First-principles data

Compound & Symmetry & Case & Functional & Remark & Result & lab value \\
\hline
Ta2Ge & I4/mcm & - & HSE06 hybrid DFT & - & near-Fermi-level density of states (DOS, window half-width ≈ 0.2 eV) 0.434 states/eV per atom & - \\
Zr$_{2}$CO & P4/mmm, no. 123 & - & r2SCAN+rVV10 & - & near-Fermi-level density of states (DOS, window half-width ≈ 0.2 eV) 0.353 states/eV per atom; mean Fermi speed 7.652 10⁵ m/s & - \\
PtNi3O6 & R3 & +2% biaxial strain in the (0001) plane & MACE-MPA-0 (machine-learned potential) & - & cell volume per atom 10 Å³ per atom & - \\
HfTiPtS$_{6}$ & P3m1, no. 156 & - & HSE06 hybrid DFT & - & calculated lowest direct band-gap energy E$_{dir}$ 1.183 eV & - \\
GdIr$_{3}$Pt$_{2}$ & Cmmm, no. 65 & - & HISS & - & magnetic moment 1.1 μ_B/atom & - \\
InGa3Te4I4 & P1 & - & HSE06+D3(BJ) & - & cell volume per atom 34 Å³ per atom & - \\
W8Hg & I4/mmm & on the lattice of Ta8Hg & r2SCAN meta-GGA & - & lowest ω$_{opt}$(Γ) (< 0 if imaginary) -40.92 cm⁻¹ & - \\
Mg$_{2}$Zn$_{2}$CdS$_{5}$ & Cm, no. 8 & - & DFT (PBEsol) & - & ε$_{s}$ 8 & - \\
TiW$_{5}$Sb$_{2}$ & P$\bar{4}$m2, no. 115 & - & r2SCAN meta-GGA & - & intrinsic resistivity at 300 K 24 micro-ohm cm & - \\
Rb$_{2}$CaF$_{4}$ & I4/mmm, no. 139 & - & r2SCAN+D3(BJ) & - & ε$_{s}$ 11 & - \\
Co4AlIn2Ge & Pmmm & - & DFT (PBEsol) & - & E$_{form}$ -0.1 eV per atom & - \\
Rb2HOBr & P21/m & +0.5% uniaxial strain along [001] & DFT (PBEsol) & - & ε$_{s}$ 7 & - \\
Zr$_{3}$S$_{3}$SeTe$_{2}$ & P31m, no. 157 & - & rev-vdW-DF2 & - & E$_{form}$ -1.4 eV per atom & - \\
Hg$_{3}$Sn$_{2}$Se$_{2}$Te$_{3}$ & R3m, no. 160 & - & MACE-MPA-0 (machine-learned potential) & - & cell volume per atom 29 Å³ per atom & - \\
PtSn$_{3}$S$_{7}$Se & R3m, no. 160 & - & r2SCAN meta-GGA & doubtful: two programs disagree under PBEsol & electron effective mass 0.51 m_e & - \\
SrPdAu$_{4}$ & F$\bar{4}$3m, no. 216 & - & r2SCAN meta-GGA & - & E$_{form}$ -0.4 eV per atom & - \\
Sn$_{4}$S$_{2}$SeTe & P4mm, no. 99 & - & SevenNet-0 (machine-learned potential) & - & E$_{form}$ -0.4 eV per atom & - \\
YIn$_{2}$GaN$_{4}$ & P$\bar{4}$2m, no. 111 & - & PET-OMat-S (machine-learned potential) & - & E$_{form}$ -0.4 eV per atom & - \\
RbSiH$_{2}$ & C2, no. 5 & under biaxial strain of -1% in the (100) plane & DFT (PBEsol) & - & cell volume per atom 23 Å³ per atom & - \\
ScNbFe$_{4}$ & F$\bar{4}$3m, no. 216 & - & r2SCAN+rVV10 & - & E$_{form}$ -0.1 eV per atom & - \\
BaCaAg2Sn2 & Imm2 & -1.5% biaxial strain in the (100) plane & HSE06 hybrid DFT & - & cell volume per atom 27 Å³ per atom & - \\
C38-type manganese aluminum germanide & - & pressurized to 5 GPa & DFT-LDA & - & near-Fermi-level density of states (DOS, window half-width ≈ 0.2 eV) 0.577 states/eV per atom; spin polarization ratio near the Fermi energy -26.72 %; largest atomic spin magnetic moment 1.933 μB & MnAlGe (Cu2Sb type, P4/nmm) at ambient pressure: ordered moment 1.7 μB (for Mn, M(I) site) \\
Pb$_{5}$S$_{2}$Se$_{3}$ & I4/mmm, no. 139 & - & HSE06 hybrid DFT & - & electron effective mass 0.16 m_e & - \\
In3AlSbAs3 & Cm & - & r2SCAN meta-GGA & doubtful: the gap is so narrow that the bands may be inverted & directional harmonic mean hole mass ⟨1/m$_{h}$*⟩⁻¹ 0.067 m_e & - \\
TaNbCo$_{4}$Al$_{6}$ & I4/mmm, no. 139 & - & optB86b-vdW & - & cell volume per atom 13 Å³ per atom & - \\
Cs$_{3}$WO$_{3}$F$_{3}$ & R3, no. 146 & - & DFT (PBEsol) & - & elastic stiffness c44 13.72 GPa; maximum zone-centre vibrational frequency of the computational cell 893.0 cm⁻¹; Poisson's ratio from the Hill-averaged bulk and shear moduli 0.365; polycrystalline P-wave velocity 2.834 km/s; transverse sound velocity v$_{t}$ of the polycrystalline aggregate 1.307 km/s; Debye temperature from elastic wave velocities 158.4 K & - \\
MgCdHgZnS$_{4}$ & Pm, no. 6 & - & BEEF-vdW & - & cell volume per atom 24 Å³ per atom & - \\
Pd$_{5}$Sn & C2/m, no. 12 & under biaxial strain of -3% in the (010) plane & OFR2 & - & calculated energy band gap 0.0 eV & - \\
MgScTa & P3m1, no. 156 & - & HSE06 hybrid DFT & - & E$_{form}$ 0.1 eV per atom & - \\
Y2Ni2Ga & Immm & - & SevenNet-l3i5 (machine-learned potential) & - & cell volume per atom 19 Å³ per atom & - \\
Cu$_{3}$S$_{2}$ & R32, no. 155 & - & HSE03 & - & calculated energy band gap 0.0 eV & - \\
sodium tribromide & P$\bar{1}$, no. 2 & - & r2SCAN+SOC & - & E$_{form}$ -1.0 eV per atom & - \\